Calculated properties

Formula	Symmetry	Functional	r2SCAN BTE coherent share of κ_lat at 300 K [%]	Ratio of maximum to minimum directional lattice thermal conductivity at 300 K from the Boltzmann transport equation with the r2SCAN functional	Worst-direction phonon thermal conductivity k_ph at 300 K (Boltzmann transport, r2SCAN) [W m⁻¹ K⁻¹]	Mean relative phonon linewidth at 300 K (BTE, r2SCAN) [%]	r2SCAN direction-averaged lattice thermal conductivity κ_L at 300 K [W m⁻¹ K⁻¹]
CdCu₂GeSSe₃	Cm, no. 8	Boltzmann equation in r2SCAN	2.60	1.21	3.64	3.57	4